{"compound": "BCu2InSe4(101) surface", "space_group": "I-4", "method": "r2SCAN+rVV10", "electron affinity at the semilocal level [eV]": 4.25, "ionisation potential from a semi-local functional [eV]": 5.24}
{"compound": "Nb2O10TiU(001) surface", "space_group": "Fddd", "method": "r2SCAN+rVV10", "electron affinity at the semilocal level [eV]": 6.90, "ionisation potential from a semi-local functional [eV]": 9.27}
{"compound": "Mo2O8PbTl2(0001) surface", "space_group": "R-3m", "method": "r2SCAN+rVV10", "remark": "the crystal distorts in a learned potential", "electron affinity at the semilocal level [eV]": 2.24, "ionisation potential from a semi-local functional [eV]": 5.69}
{"compound": "weberite-type Gd3NbO7(011) surface", "space_group": "Cmcm", "method": "r2SCAN+rVV10", "remark": "the crystal distorts in a learned potential", "electron affinity at the semilocal level [eV]": 3.06, "ionisation potential from a semi-local functional [eV]": 6.26}
{"compound": "scheelite SrWO4", "space_group": "I41/a", "system": "(001) surface", "method": "r2SCAN+rVV10", "electron affinity at the semilocal level [eV]": 2.64, "ionisation potential from a semi-local functional [eV]": 7.58}
{"compound": "La2O2Se(01-11) surface", "space_group": "P-3m1", "method": "r2SCAN+rVV10", "electron affinity at the semilocal level [eV]": 2.25, "ionisation potential from a semi-local functional [eV]": 4.96}
{"compound": "Cr3S5Tl(20-1) surface", "space_group": "C2/m", "method": "r2SCAN+rVV10", "remark": "about 0.5 eV more on a face of like energy", "electron affinity at the semilocal level [eV]": 4.05, "ionisation potential from a semi-local functional [eV]": 4.82}
{"compound": "O4Y2(11-1) surface", "space_group": "C2/m", "method": "r2SCAN+rVV10", "electron affinity at the semilocal level [eV]": 1.66, "ionisation potential from a semi-local functional [eV]": 5.93}
{"compound": "Mg4STe3(110) surface", "space_group": "I-42m", "method": "r2SCAN+rVV10", "remark": "from the mean of two faces 0.5 eV apart", "electron affinity at the semilocal level [eV]": 3.34, "ionisation potential from a semi-local functional [eV]": 6.14}
{"compound": "Cu2Ga2Se3Te(11-1) surface", "space_group": "C2", "method": "r2SCAN+rVV10", "electron affinity at the semilocal level [eV]": 4.39, "ionisation potential from a semi-local functional [eV]": 5.00}
{"compound": "ZnNi9O10", "space_group": "P-1", "system": "(2-21) surface", "method": "r2SCAN+U+rVV10", "electron affinity at the semilocal level [eV]": 2.04, "ionisation potential from a semi-local functional [eV]": 5.10}
{"compound": "chalcopyrite CdGeP2", "space_group": "I-42d", "system": "(110) surface", "method": "r2SCAN+rVV10", "electron affinity at the semilocal level [eV]": 4.05, "ionisation potential from a semi-local functional [eV]": 5.36, "expt.": "CdGeP2 (chalcopyrite, I-42d): electron affinity = 3.98 eV"}
{"compound": "BaCuLaTe3(101) surface", "space_group": "Pnma", "method": "r2SCAN+rVV10", "electron affinity at the semilocal level [eV]": 4.26, "ionisation potential from a semi-local functional [eV]": 5.26}
{"compound": "BiCa2O6V(010) surface", "space_group": "Cmc21", "method": "r2SCAN+rVV10", "remark": "about 1.5 eV less on a face of like energy", "electron affinity at the semilocal level [eV]": 3.74, "ionisation potential from a semi-local functional [eV]": 6.91}
{"compound": "Gd2O6W(120) surface", "space_group": "P212121", "method": "DFT-r2SCAN", "electron affinity at the semilocal level [eV]": 3.21, "ionisation potential from a semi-local functional [eV]": 7.02}
{"compound": "BaBe(AsO4)F", "space_group": "Cc", "system": "(010) surface", "method": "r2SCAN+rVV10", "electron affinity at the semilocal level [eV]": 2.41, "ionisation potential from a semi-local functional [eV]": 7.85}